DFT results

Task: estimate the r²SCAN result for Zr2SeS2 [C2/m, monoclinic].
Answer: mean Bader charge (Zr) 1.90 e, mean Bader charge (Se) -1.18 e and mean Bader charge (S) -1.31 e

Q: What does r²SCAN give for YCu2Au4Al [R-3m, rhombohedral]?
A: The wavelength (dip in reflectance) is 510 nm and the reflectance (dip in reflectance) is 50 %.

Task: estimate the r²SCAN result for La2Ni4Ga3Sn [P-4m2, tetragonal].
Answer: permittivity at 633 nm (ε1) -6.2 and permittivity at 633 nm (ε2) 15

Q: What does r²SCAN give for LaPd8Bi2 [Immm, orthorhombic]?
A: The nearest neighbours (Pd–Pd) is 2.51 Å, the nearest neighbours (La–Pd) is 2.75 Å and the nearest neighbours (Pd–Bi) is 2.85 Å.

Q: What does r2SCAN+rVV10 give for PtTeCl2 [P-1, triclinic]?
A: The electron effective mass is 0.61 m_e.

Q: What does r²SCAN give for BiInO3 (bismuth indate) [Pcca, orthorhombic]?
A: The energy above hull is 70 meV/atom, the cohesive energy is 4.14 eV/atom, the density is 7.91 g/cm³ and the formation energy with spin-orbit coupling is -1.405 eV/atom.

Q: What does r2SCAN+U give for Na2InVF6 [P1, triclinic]?
A: The hole mass (at 5° from [1−11]) is 2.6 m_e and the hole mass (at 10° from [11−1]) is 3.4 m_e.

Task: estimate the r2SCAN+rVV10 result for Ba3SbBO3 [P6_3/mmc, hexagonal].
Answer: electrons per atom (filled shells, Ba 5p) 5.9, band centre from the valence band top (filled shells, Ba 5p) -12.88 eV, electrons per atom (filled shells, Sb 5s) 1.8, band centre from the valence band top (filled shells, Sb 5s) -7.39 eV, electrons per atom (filled shells, Sb 5p) 4.9 and band centre from the valence band top (filled shells, Sb 5p) -0.52 eV